Task: estimate the r2SCAN result for ScPt4Al3 [R-3m].
Answer: density of states within about 0.2 eV of the Fermi level 0.273 states/eV per atom

Task: estimate the HSE06 result for B20 NiSi [P213].
Answer: density of states within about 0.4 eV of the Fermi level 0.243 states/eV per atom

Task: estimate the r²SCAN+SOC result for URh2Ge2 [P4/nmm] (remark: not the ground state).
Answer: density of states within about 0.2 eV of the Fermi level 0.944 states/eV per atom, largest spin moment on one atom 2.234 μB and largest orbital moment on one atom, in size 1.388 μB

Q: What does LDA give for the (100) BaCuBiAs surface [P4/nmm] (4.4 Å thick film) (remark: doubtful: it includes the strain energy of another functional's geometry)?
A: The surface energy is 0.64 J/m².

Q: What does PBEsol give for Cr2In4SeS7 [Cm]?
A: The mean distance from Se to its 4 nearest neighbours is 2.612 Å and the mean distance from S to its 4 nearest neighbours is 2.529 Å.

Task: estimate the HSE12 result for the (111) surface of Rb2ReI6 [Fm-3m] (13.0 Å film) (remark: not the ground state).
Answer: net moment 0.33 μB per atom

Q: What does vdW-DF-cx give for the (100) surface of Ta2Nb [I4/mmm] (11.5 Å film) (remark: doubtful: it includes the strain energy of another functional's geometry)?
A: The surface energy is 3.03 J/m².

Q: What does HSE06 give for Sr2TiRuO6 [Fm-3m]?
A: The theoretical band gap is 0.00 eV.

Q: What does r²SCAN+SOC give for a neutral interstitial H atom (H(i)) in ZrCu2Sn [P63/mmc] (32-atom supercell, referenced to the pure elements) (remark: doubtful: it includes the strain energy of another functional's geometry)?
A: The defect formation energy is 0.77 eV.

Q: What does PBEsol give for RhCo [I41/amd]?
A: The volume is 12.0 Å³ per atom.

Q: What does r2SCAN give for a C-on-N substitution (CN) in LiUN2 [I41/amd] (sublattice concentration 1/16) (remark: doubtful: it includes the strain energy of another functional's geometry)?
A: The substitution energy is 3.00 eV.

Task: estimate the r²SCAN+SOC result for MgZrPdAg [F-43m].
Answer: energy of formation -0.40 eV per atom

Q: What does MACE-MPA-0 (machine-learned potential) give for Ge substituting for Nb in NbAu2 [P6/mmm] (1 in 9)?
A: The substitution energy is 0.99 eV.

Task: estimate the LDA result for Ba2IrGaN [P4/mmm].
Answer: energy of formation -0.54 eV per atom

Q: What does r2SCAN give for the (100) Rh3Pd surface [I4/mmm] (5.7 Å thick film)?
A: The work function is 5.03 eV.

Task: estimate the r2SCAN result for V substituting for Ti (site 1 of 3) in HfTi3C2N2 [P4mm] (1 in 12) (remark: doubtful).
Answer: substitution energy 1.48 eV

Q: What does PBEsol give for La4GePTe2 [P2/m]?
A: The density of states within about 0.4 eV of the Fermi level is 0.341 states/eV per atom.

Q: What does r²SCAN+D3(BJ) give for the (100) gallium monoarsenide surface [P42/mnm] (10.4 Å thick film)?
A: The electron affinity is 3.95 eV.
In the lab, GaAs (F-43m) shows an electron affinity of 4 eV (single crystal, (100) face, photoemission yield spectroscopy).

Q: What does rev-vdW-DF2 give for the (100) TaPd3 surface [Pmmn] (11.3 Å thick film)?
A: The density of states within about 0.2 eV of the Fermi level is 0.537 states/eV per atom.

Q: What does LDA give for neutral Te on the Hg site (TeHg) (next to 4 S) in Cd3Hg2S4Te [Imm2] (calculated in a cell of 30 atoms) (remark: doubtful: the moment doesn't fit the electron count, so bands are partly filled on this k-mesh)?
A: The net spin moment of the cell is 1.684 μB and the largest spin moment on one atom is 0.849 μB.

Q: What does r2SCAN give for the (100) ScBiO3 surface [Pnma] (8.8 Å thick film)?
A: The electron affinity is 3.16 eV.

Q: What does PBEsol give for Co4Ni5 [I4/mmm]?
A: The net moment is 1.07 μB per atom.

Task: estimate the PBEsol result for a Hf-on-Lu substitution (HfLu) in LuAuAl [P31m] (sublattice concentration 1/9).
Answer: density of states within about 0.4 eV of the Fermi level 0.466 states/eV per atom

Q: What does PBEsol give for Cu substituting for Mn (site 2 of 4) in Nb3WMn8 [P3m1] (1 in 24) (remark: doubtful: the cells may differ in a second way, such as a distortion that only some of them made, so their differences needn't come from the stated change)?
A: The substitution energy is 0.59 eV.